| crystal | symmetry | system | functional | result |
|---|---|---|---|---|
| orthorhombic Sr2Au2ZnSi5 | #38 | +0.5% [100] uniaxial strain | r2SCAN+SOC | near-Fermi-level density of states (DOS, window half-width ≈ 0.2 eV) 0.344 states/eV per atom; E(ε) − E(0) 0.088 meV per atom; applied uniaxial stress (σ > 0 for tension) 0.377 GPa |
| tetragonal SrPt2ZnGa | #119 | - | PBEsol+SOC | near-Fermi-level density of states (DOS, window half-width ≈ 0.2 eV) 0.443 states/eV per atom |
| hexagonal niobium monosulfide (NbS) | #187 | - | rSCAN | near-Fermi-level density of states (DOS, window half-width ≈ 0.2 eV) 0.605 states/eV per atom; average Fermi velocity 5.745 10⁵ m/s |
| orthorhombic SrCaMn4Ge4 | #65 | - | DFT (r2SCAN) | near-Fermi-level density of states (DOS, window half-width ≈ 0.2 eV) 0.345 states/eV per atom; spin polarisation in the vicinity of the Fermi level 27.67 %; maximum local spin moment 3.984 Bohr magnetons |
| tetragonal BeAg2GeTe4 | #121 | - | DFT (r2SCAN) | near-Fermi-level density of states (DOS, window half-width ≈ 0.2 eV) 0.158 states/eV per atom |
| tetragonal VNi2Al3 | #123 | - | WC | near-Fermi-level density of states (DOS, window half-width ≈ 0.2 eV) 0.459 states/eV per atom |
| tetragonal Au4Pd3 | #139 | using the Au4Cu3 cell parameters | DFT (PBEsol) | near-Fermi-level density of states (DOS, window half-width ≈ 0.2 eV) 0.658 states/eV per atom |
| hexagonal ruthenium monoboride (RuB) | #187 | +3.6% (11-20) biaxial strain | HLE17 | near-Fermi-level density of states (DOS, window half-width ≈ 0.2 eV) 0.340 states/eV per atom; average Fermi velocity 5.714 10⁵ m/s |